elemental ruthenium (P63/mmc, hexagonal), migration of a substitutional Mn impurity atom into a neighboring V_Ru, 2.64 Å hop along (0.33, 0.67, 0.5) in fractional coordinates by RPBE + a wind-force scattering model (remark: the same calculation in r2SCAN missed its lab check; its sign is often wrong in transition metals) => electromigration wind-force coefficient K, Z*_wind × ρ, with j parallel to the jump vector (negative = force in the direction of electron flow) 48 micro-ohm cm
Au (Fm-3m), jump of one solute Al atom into a neighboring Au vacancy, 2.92 Å jump with fractional vector 0, 0.5, 0.5 by LAK + a wind-force scattering model (remark: the same calculation in r2SCAN missed its lab check) => electromigration wind-force coefficient K, Z*_wind × ρ, with j parallel to the jump vector (negative = force in the direction of electron flow) -214 micro-ohm cm
wolfram (Im-3m, cubic), migration of a substitutional Ag impurity atom into a neighboring V_W, 2.74 Å hop along (0.5, 0.5, 0.5) in fractional coordinates by RPBE + a wind-force scattering model (remark: the same calculation in r2SCAN missed its lab check; its sign is often wrong in transition metals) => electromigration wind-force coefficient K, Z*_wind × ρ, with j parallel to the jump vector (negative = force in the direction of electron flow) -83 micro-ohm cm
Ta (Im-3m), jump of one solute Ir atom into a neighboring Ta vacancy, 2.86 Å jump with fractional vector 0.5, 0.5, 0.5 by LAK + a wind-force scattering model (remark: the same calculation in r2SCAN missed its lab check; its sign is often wrong in transition metals) => electromigration wind-force coefficient K, Z*_wind × ρ, with j parallel to the jump vector (negative = force in the direction of electron flow) 39 micro-ohm cm
columbium (Im-3m, cubic), migration of a substitutional Al impurity atom into a neighboring V_Nb, 2.86 Å hop along (0.5, 0.5, 0.5) in fractional coordinates by RPBE + a wind-force scattering model (remark: the same calculation in r2SCAN missed its lab check; its sign is often wrong in transition metals) => electromigration wind-force coefficient K, Z*_wind × ρ, with j parallel to the jump vector (negative = force in the direction of electron flow) 65 micro-ohm cm
aluminium (Fm-3m, cubic), migration of a substitutional In impurity atom into a neighboring V_Al, 2.83 Å hop along (0, 0.5, 0.5) in fractional coordinates by PBEsol + a wind-force scattering model (remark: the same calculation in r2SCAN missed its lab check) => electromigration wind-force coefficient K, Z*_wind × ρ, with j parallel to the jump vector (negative = force in the direction of electron flow) -91 micro-ohm cm
Ni2Al3 (P-3m1, trigonal), hop of a host Ni atom into an adjacent Ni vacancy, 4.01 Å hop along (1, 1, 0) in fractional coordinates by RPBE + a wind-force scattering model (remark: the same calculation in r2SCAN missed its lab check; its sign is often wrong in transition metals; the jump passes through an intermediate minimum) => electromigration wind-force coefficient K, Z*_wind × ρ, with j parallel to the jump vector (negative = force in the direction of electron flow) -326 micro-ohm cm